Computed values

| compound | case | functional | Hirshfeld charge on the reacting In atom in the transition state [e] | highest occupied orbital energy E_HOMO of the reacted slab (vacuum level at zero, any gaseous product desorbed) [eV] | slab ε_LUMO referenced to the vacuum level (after the step, any evolved gas removed) [eV] | post-step minus pre-step surface dipole moment per cell (outward positive, any released gas excluded) [e Å] |
|---|---|---|---|---|---|---|
| α-Al2O3(0001) hydroxylated to 15.3 bridging OH/nm² | reaction O-H* + InCp → O-In* + CpH (first ligand exchange), 1.37 nm² surface cell | r2SCAN+rVV10 | 0.34 | -5.13 | -1.31 | -0.30 |